First-principles data

## molybdenum oxide (MoO3), sheet, -1.5% in-plane biaxial strain
DFT-PBE results
VBM depth below vacuum: 8.40 eV